1. interstitial C atom at the 48.9° asymmetric Σ51 grain boundary (1 -4 0)/(-10 -2 7) of bcc Mo, number 24 of 123 candidate sites, most stable first, ranked by a machine-learned force field, solute areal density 0.81 nm⁻²: RPBE (remark: not checked against measurements) binding energy relative to the solute's most stable bulk Mo site, negative when bound -1.68 eV